Calculated properties

* α-quartz SiO2 [#154], C–Al defect pair (C_Si–Al_Si), charge 0, spin 1/2, about C1 symmetry, nucleus: Si with 4 O at 1.60 to 1.66 Å, 1.66 Å from the atom with the most spin: r²SCAN on HSE06 geometries (remark: the isotropic part lacks core polarization) isotropic hyperfine constant a(²⁹Si) 40.0 MHz, b(²⁹Si) (A∥ = a + 2b) -0.61 MHz
* amorphous In-Ga-Zn oxide (In:Ga:Zn = 3:1:2), O atom (neighbours Zn at 1.99 Å (which has 4 O), In at 2.12 Å (4 O), In at 2.13 Å (6 O), In at 2.45 Å (6 O); 3.62 Å from the defect) at an O vacancy holding one H (charge 0; as H on metal; the missing O was bonded to 3 In and 1 Ga; nearest metals In at 2.0 Å, Ga at 2.1 Å, In at 2.2 Å, In at 2.3 Å and Zn at 3.2 Å): r2SCAN (remark: a learned potential made the glass; it may ionize in a larger cell; this form is never the stable one in HSE06) local s spin magnetization inside the PAW sphere 0.007 electrons, p contribution to the atom's net spin in its projector augmented-wave (PAW) sphere 0.084 electrons
* amorphous phase of In-Ga-Zn-O with 2:1:1 cation stoichiometry, Zn atom (bonded to 4 O; 2.84 Å from the defect) at interstitial H (charge -1; as a hydroxyl; nearest metals In at 2.5 Å, In at 2.7 Å, Zn at 2.8 Å, Zn at 2.8 Å and In at 2.9 Å): r2SCAN (remark: such values missed their lab check; a learned potential made the glass; the structure isn't a minimum in HSE06; metals trap two of the electrons, and in HSE06 such forms are almost never as stable as charge +1; includes a lasting rearrangement of the glass) electric quadrupole interaction constant C_Q(⁶⁷Zn) 31.4 MHz, EFG asymmetry parameter η 0.73
* the aqueous cleavage of the Ge-O bond of GeH3-OH by HCl, 3 further explicit waters, etchant at 1 mol/L, its parts already together, associative path: ωB97M-V/C-PCM//B3LYP-D4 (remark: this method missed its lab check) reactant-complex free energy at 25 °C, referenced to the free reactants 6.1 kJ mol⁻¹, G(TS1) − ΣG(isolated reactants) at 25 °C (Ge–Cl bond formation and 2 H transfers) 22.7 kJ mol⁻¹, ΔG of the adduct intermediate with respect to the separate reactants at 25 °C -10.3 kJ mol⁻¹, ΔG_PC relative to isolated reactants (T = 25 °C) -13.6 kJ mol⁻¹
* OH-covered monoclinic HfO2(-111) (2.3 terminal OH nm⁻², 2.3 bridging OH nm⁻²), band of the O-H stretch of hydrogen-bonded OH bonded to two Hf (one mode per cell) at the reacting site after the step O-H* + SiMe3(NMe2) → O-SiMe3* + HNMe2, 1.3 nm² cell: r²SCAN+rVV10 (remark: such values missed their lab check in r2SCAN+rVV10; the product may have lower forms; rough for a hydrogen-bonded group) fundamental frequency in the Morse oscillator model 2984 cm-1
* reaction Ru(cod)(CO)3* → Ru(cod)(CO)2* + CO* on Ru(0001), cod: 1,5-cyclooctadiene: r²SCAN+rVV10//rev-vdW-DF2 (remark: the same calculation in rev-vdW-DF2 missed its lab check; a ligand is bound by another atom than usual; the saddle is mainly another motion than the bond's breaking) activation energy from the adsorbed reactant 0.07 eV
* germanium Ge-Ge bond oxidation (aqueous, oxidizer H2O2, cluster model GeH2F-GeH3), 3 further explicit waters, etchant at 1 mol/L, multistep oxidation: ωB97M-V/C-PCM//B3LYP-D4 (remark: this method missed its lab check) reactant-complex free energy at 25 °C, referenced to the free reactants 26.8 kJ mol⁻¹, ΔG of the adduct intermediate with respect to the separate reactants at 25 °C 79.8 kJ mol⁻¹, Gibbs energy of the second transition state relative to the separated reactants (2 Ge-O bonds form, Ge-Ge breaks and O-O breaks, 25 °C) 130.3 kJ/mol, ΔG_PC relative to isolated reactants (T = 25 °C) -348.2 kJ mol⁻¹
* amorphous phase of In-Ga-Zn-O with 4:1:1 cation stoichiometry, hydroxyl's O at interstitial H (charge -1; with two electrons trapped on metals): HSE06 on r²SCAN geometries (remark: such values missed their lab check; a learned potential made the glass; some sites may ionize in a larger cell; some sites aren't minima in HSE06; some sites include a lasting rearrangement of the glass; most sites are probably less stable than at charge +1) ¹⁷O C_Q magnitude (mean of 16 sites) 5.44 MHz, minimum magnitude of the ¹⁷O quadrupolar coupling constant C_Q over 16 sites 2.78 MHz, greatest magnitude of C_Q = e²qQ/h for ¹⁷O among 16 sites 7.40 MHz, 1σ scatter of absolute ¹⁷O C_Q values over 16 sites 1.24 MHz, size of the quadrupole coupling C_Q of ¹⁷O (mean over the 3 sites where it's bonded to 2 In) 5.48 MHz, mean absolute ¹⁷O NQCC (C_Q) for the 3 sites with a first coordination shell of 2 In and 1 Zn 4.09 MHz
* yttrium iridium germanide (Y2Ir3Ge5) [#72], r2SCAN structure, axes c < a < b: r²SCAN + Boltzmann transport with a constant mean free path (remark: not checked against measurements) Δρ_⊥/ρ_0 (orbital, averaged over three axes, Bλ = 100 T·nm) 4.2 %, Δρ_⊥/ρ_0 (orbital, averaged over three axes, Bλ = 1000 T·nm) 88 %, orbital contribution to the longitudinal magnetoresistance at Bλ = 100 T nm, averaged over x, y and z 2.0 %, orbital contribution to the longitudinal magnetoresistance at Bλ = 1000 T nm, averaged over x, y and z 25 %
* wurtzite BeO [#186], O-site Si (Si_O): HSE06 (remark: this charge state isn't settled) d_min(Si–Be), q = 0 1.98 Å, Si dopant offset from the lattice site at q = 0 0.09 Å, d_min(Si–Be), q = -1 1.97 Å, Si dopant offset from the lattice site at q = -1 0.08 Å, d_min(Si–Be), q = -2 1.94 Å, Si dopant offset from the lattice site at q = -2 0.08 Å
* interstitial fluorine in amorphous indium gallium zinc oxide (In:Ga:Zn = 1:3:6), Fermi level at the conduction band minimum, against ½F2: HISS (remark: a learned potential made the glass; not checked against measurements) std. dev. of formation energy over sites, q = -1 0.35 eV
* Ni3Al intermetallic [#221], V_Ni–B complex, B next to 5 Ni: r2SCAN (remark: run without spin, though r2SCAN would give the crystal moments) smallest ħω of the three localized B modes in a rigid host lattice 40 meV, B LVM energy (middle of 3 modes, fixed host) 85 meV, highest vibrational mode energy ħω of B (host atoms fixed) 85 meV
* amorphous In-Zn-O with In:Zn = 5:1, O atom (bonded to 3 In; 3.50 Å from the defect) at an O vacancy holding two H (charge +2; as one H on metal and a hydroxyl; the missing O was bonded to 3 In; nearest metals In at 2.1 Å, In at 2.1 Å, In at 2.3 Å, In at 3.4 Å and In at 3.6 Å): LAK on r²SCAN geometries (remark: such values missed their lab check; a learned potential made the glass; includes a lasting rearrangement of the glass) C_Q(¹⁷O) 4.09 MHz
* bismuth ad-atom on a single freestanding sheet of 2H-phase MoTe2: r²SCAN+rVV10+SOC (remark: its spin or shape changed in this method; such values missed their lab check) ε(+/0) − E_v 0.07 eV, E_c − ε(+/0) 0.96 eV, (+1/0) charge transition level relative to the vacuum level -4.87 eV
* CNH adsorbed on Si-terminated tetragonal MoSi2(112): r²SCAN+rVV10//rev-vdW-DF2 (remark: the same calculation in rev-vdW-DF2 missed its lab check) formation energy relative to CH4(g), NH3(g) and H2(g) 2.14 eV
* gas-phase reaction HfCl3(OiPr) → HfHCl3 + Me2CO: ωB97M(2)//PBE0-D3(BJ) (remark: not checked against measurements) reaction enthalpy at 298 K 260.5 kJ mol⁻¹
* IrF2* → IrF* + F* on Ir(211): RPBE//rev-vdW-DF2 (remark: no saddle was found on the path; the top lies below the separated reactants or products) energy of the highest point on the proposed path relative to the adsorbed reactant -0.05 eV
* pair of neutral V and Pb atoms in vacuum, lowest electronic state found, relative to the separate atoms: scalar-relativistic r²SCAN (remark: not checked against measurements) pair potential V(r) at r = 0.3 Å 10483.3 eV, pair potential V(r) at r = 0.35 Å 6993.6 eV, pair potential V(r) at r = 0.4 Å 4779.3 eV, pair potential V(r) at r = 0.45 Å 3379.8 eV, pair potential V(r) at r = 0.5 Å 2461.1 eV, pair potential V(r) at r = 0.6 Å 1363.1 eV
* gas-phase dissociative ionization e⁻ + MoCl(OMe) → Mo(OMe)⁺ + Cl + 2 e⁻: PBE0-D3(BJ)//ωB97X-D3(BJ) (remark: not checked against measurements) thermodynamic threshold (T = 0 K) 11.45 eV
* H_i defect in amorphous Ga-Zn oxide, cation ratio Ga:Zn = 1:2, mean over samples: DD-PBE0 (remark: a learned potential made the glass; the activation energy is too high, to judge by measurements) E_m (long-range, from the deepest site), q = +1 1.48 eV
* (2×1) Si(001) with H termination everywhere else, band of the Ge-H stretch of GeH2 bonded to two Si (the higher in wavenumber of 2 such; one mode per cell) at the reacting site before the step Cl* + H* → HCl(g) (with both atoms from the first of two neighbouring top atoms that aren't dimerised (SiH-Cl and GeH-H); each site atom also has an outer H), 2.4 nm² cell: rev-vdW-DF2 mean bond length ⟨r⟩ of the stretching bonds 1.539 Å
* TaOF2 → TaOF + F (gas phase): ωB97M-V//ωB97X-D3(BJ) (remark: not checked against measurements; spin-contaminated) bond cleavage energy at 0 K 6.65 eV
* bcc W, Va_W-mediated Cu_W diffusion, path: the lowest for long-range travel: PBEsol (remark: this method missed its lab check) migration volume ΔV_m = ∂E_m/∂P 0.0 Å^3, biaxial strain sensitivity of the activation energy for migration, (110) plane, tension positive, signed minimum over orientations -57 meV/%, highest slope of migration energy vs. tensile biaxial strain in the (110) plane among hop orientations 47 meV/%, min. dE_m/dε over orientations (uniaxial stress ∥ [100], tensile ε > 0) -11 meV/%, upper limit over orientations of the slope of hopping barrier versus tensile strain, uniaxial loading along [100] 5 meV/%
* clean Si0.75Ge0.25(001)-(2×1) surface of a layer commensurate with the silicon lattice (−1.0% in-plane strain), reaction Si2H6(g) → Si2H5* + H* (dissociative adsorption) at the two atoms of one dimer (bare Si and bare Si), 2.36 nm² cell: HSE06-D3(BJ)//r²SCAN+rVV10 (remark: r2SCAN+rVV10 missed its lab check on barriers; one random arrangement of the alloy) activation energy with respect to the adsorbed reactant 0.24 eV, transition-state energy relative to the separated reactants -0.57 eV, reverse activation energy 2.06 eV, overall reaction barrier, maximum energy rise from any state to a subsequent state 0.24 eV
* titanium nitride (TiN) [#225], migration of the B interstitial: r²SCAN + harmonic transition-state theory (remark: not checked against measurements; most of the impurity would be trapped at vacancies, so a measured diffusivity would be lower) log₁₀[D(100 °C)/(m² s⁻¹)] -20.7, log₁₀[D(400 °C)/(m² s⁻¹)] -14.6, log₁₀[D(800 °C)/(m² s⁻¹)] -11.7, activation energy for diffusion from the Arrhenius slope at 400 °C 1.02 eV, log10 of the diffusion pre-exponential factor D_0 (m²/s) at 400 °C -6.9
* layered hexagonal (held flat) Al0.67Sc0.33N with Ga on 16.7% of the cation sites, clamped to the wurtzite phase's (0001) plane at 0% biaxial strain, one quasi-random Al24Sc16Ga8N48 cell: HSE06 on r²SCAN+rVV10 geometries (remark: this method missed its lab check) computed band-gap energy (counting any defect levels) 2.72 eV
* surface reaction SiH4(ad) → SiH3(ad) + H(ad) on the Si termination of C54-TiSi2(111) in the presence of 7.3 preadsorbed Cl atoms per nm², 1.36 nm² cell: r²SCAN+rVV10//rev-vdW-DF2 (remark: the same calculation in rev-vdW-DF2 missed its lab check on clean surfaces' barriers; the surface itself rearranges; the layer rearranges into a lower form than its reference; an adsorbed state may be short-lived; the layer has a lower arrangement that the search missed; counts from the reactant's rearranged layer; the top may be too high, as its layer is in a higher form than the reactant's; may include a further rebuilding of the surface) activation energy of the reverse reaction from the separately adsorbed products 1.23 eV
* AlN(0001) with a full mixed monolayer on the first-layer Al atoms (75% OH, 25% H2O), band of the O-H stretch of hydrogen-bonded OH2 bonded to Al (the 5th highest in wavenumber of 6 such; one mode per cell), 1.0 nm² cell: r²SCAN+rVV10 (remark: not checked against measurements; the slab has an unscreened polarization field; noisy force constants) out-of-plane IR intensity per cell 2.9 km/mol
* zincblende InP, In-site Sn (Sn_In), in the growth that favours it most, with chemical potentials relative to the elements of 0 eV for Sn and -0.58 eV for In: r²SCAN+rVV10 with HSE06 band edges (remark: not checked against measurements) E_form at the VBM (q = +1) -0.78 eV, formation energy for E_F in the middle of the band gap -0.08 eV
* the gas-phase dissociation TaO(OMe)3 → Ta(OMe)3 + O: ωB97M-V//ωB97X-D3(BJ) (remark: not checked against measurements) bond cleavage energy at 0 K 7.76 eV
* amorphous In-Ga-Zn oxide (In:Ga:Zn = 5:1:3), O atom (bonded to 2 In and 1 Ga; 3.60 Å from the defect) at an O vacancy (charge 0; the missing O was bonded to 1 Ga and 2 Zn; nearest metals Ga at 1.6 Å, Zn at 1.7 Å, Zn at 1.8 Å, In at 3.0 Å and Ga at 3.4 Å): LAK on r²SCAN geometries (remark: such values missed their lab check; a learned potential made the glass; the sign means little, as η is near 1) C_Q(¹⁷O) -4.25 MHz
* bare Mo(110), reaction OctSH → C8H17S* + H* (by C-H scission; OctSH = 1-octanethiol), 1.54 nm² cell, gas at 10 Pa: transition-state theory on rev-vdW-DF2//r²SCAN+rVV10 (remark: this method missed its lab check on sticking probabilities; assumes that the H is carried off; with estimated vibrations) log10 of the site-normalized net reaction rate in s⁻¹ at 150 °C, with competing channels neglected 4.1, log10 of the site-normalized net reaction rate in s⁻¹ at 250 °C, with competing channels neglected 4.3, log10 of the site-normalized net reaction rate in s⁻¹ at 350 °C, with competing channels neglected 4.2, log10 of the site-normalized net reaction rate in s⁻¹ at 450 °C, with competing channels neglected 4.2